Simulation summary

uncovered (111) face of copper, surface Cu atom (bonded to 9 Cu, and to I of the adsorbate; level with the adsorbate-free surface's top heavy atom; one of 2 alike) beside intact adsorbed EtI, surface coverage 1.14 nm⁻² by r2SCAN on r2SCAN+rVV10 geometries -> ground-state partial charge on Cu from Bader analysis 0.03 e, Bader charge on core-ionised Cu, counting the hole's positive charge 0.53 e, difference between the highest and lowest initial-state Cu 2p3/2 shifts of like atoms 0.06 eV